Simulation summary

Lu2MgZrN4 [I4/mmm, No. 139], (1 0 0)-oriented surface | r2SCAN | VBM depth below vacuum: 3.50 eV
Ni4Ge3Si [P21/m, No. 11] | r²SCAN+rVV10 | net spin moment: 0.00 μ_B/atom
Zr4S5 [I4/m, No. 87] | a learned potential, on a structure that the potential relaxed and DFT didn't | volume of the MLFF-optimized structure without DFT optimization: 18.46 Å³/atom | MLIP formation energy (MLIP-relaxed structure, no DFT relaxation): -1.778 eV per atom | energy relative to competing phases from a machine-learning potential, on a geometry optimized with the potential but not with DFT: 84 meV/atom
Nb2CoSi2 [Immm, No. 71] | r2SCAN | heat of formation: -0.69 eV per atom
Ca8Cr7VO32 [I222, No. 23], (1 2 0)-oriented surface, on: anion | r²SCAN+U | ΔE_H* (anion site): -2.87 eV
Ba2LaTaO6 [P21/c] | HSE06 | net spin moment: 0.00 μ_B/atom
Tl2TiO5 [Pnma] | r²SCAN+rVV10 | calculated E_gap: 0.52 eV
OsGe2 [C2/m, No. 12] | r2SCAN | cell volume per atom: 15.7 Å³/atom
Mn2Si [Cmcm] | r2SCAN | G: 79 GPa | Young's modulus E: 197 GPa
Sc13Hf15N29 [R3m] | r²SCAN+rVV10 | cell volume per atom: 11.5 Å³/atom
ScZrN2 [P4/nmm, No. 129] | r2SCAN | heat of formation: -2.10 eV per atom
kesterite Cu2BeSnSe4 | HSE06 | hole Fermi surface complexity factor (HSE06): 1.4 | smallest principal hole effective mass (HSE06): 0.63 m₀ | mh* in the heaviest direction (HSE06): 0.78 m₀ | HSE06 minimum direct VB1–VB2 splitting near the VBM: 0.00 eV | assured hole Fermi surface complexity factor (HSE06): 1.4 | assured hole density-of-states effective mass (HSE06): 0.92 m₀
NiPt [P3m1] | r2SCAN | cell volume per atom: 13.4 Å³/atom
Hf2Pd7Pt6 [P63/mcm, No. 193] | r2SCAN | ρ_calc: 16.17 g/cm³ | energy above the lowest-energy combination of other phases: 75 meV/atom | cohesive energy: 5.58 eV per atom | N(EF): 0.48 per eV per atom
Rb3MgAu10 [Cmmm, No. 65] | r2SCAN | net spin moment: 0.00 μ_B/atom
Hf5Si3 [I4/mcm] | r2SCAN | net spin moment: 0.00 μ_B/atom
Ba3SrZr2Nb2O12 [R-3, No. 148] | HSE06 | calculated E_gap: 1.85 eV
KTi3C2O2 [R-3m, No. 166] | r2SCAN | surface energy γ of the lowest-energy face in its most stable termination: 0.57 J/m² | work function ϕ of the energetically favoured termination of the easiest-to-form crystal face: 2.62 eV
MgCr2Pd5Pt4 [P4/mmm, No. 123] | r2SCAN | ρ_calc: 13.35 g/cm³ | energy above the lowest-energy combination of other phases: 29 meV/atom | cohesive energy: 4.67 eV per atom | N(EF): 1.09 per eV per atom
BiSb3Te6 [R-3m, No. 166], (0001)-oriented surface | r²SCAN+rVV10 | electron affinity Eea calculated with a semilocal XC functional: 4.42 eV | ionization potential (semilocal DFT): 4.84 eV
LiY2AgTe4 [P2/m, No. 10] | r²SCAN+rVV10 | bulk modulus K: 45 GPa
Ba3NiNb2O9 [P63/mmc, No. 194] | PBEsol, with faces that a learned potential relaxed and DFT didn't | formation energy of a 5 nm nanoparticle from MLIP-relaxed slabs (no DFT relaxation): -2.568 eV per atom
PdGa5Al3O14 [R3, No. 146], (21-34)-oriented surface | r2SCAN (remark: may be polar) | γ_surf: 1.42 J/m²
K2Th2Se5 [Cmc21] | r2SCAN | calculated smallest direct gap: 2.65 eV | calculated band gap in the presence of spin-orbit coupling: 2.56 eV
Re6C2N [Cmcm], (001) surface | r2SCAN | γ_surf: 2.93 J/m²
La3Bi5O12 [I-43m, No. 217] | HSE06 with spin-orbit coupling | calculated E_gap: 3.82 eV
Hg4Cd30Te [C2/m, No. 12] | r²SCAN+rVV10 | G: 10 GPa | Young's modulus E: 29 GPa
Cu6AuGa3Al4O14 [R3, No. 146] | r2SCAN | bulk modulus K: 182 GPa
TaNb [P42/mmc, No. 131], (2 1 1)-oriented surface | r2SCAN | workfunction: 4.01 eV
Zr5Te6 [P63/mmc] | r²SCAN+rVV10 | cell volume per atom: 25.7 Å³/atom
YHF2 [P21/m, No. 11] | HSE06 | cell volume per atom: 11.5 Å³/atom
TlBa2InO5 [Ima2, No. 46], (1 1 0)-oriented surface | r2SCAN | γ_surf: 0.97 J/m²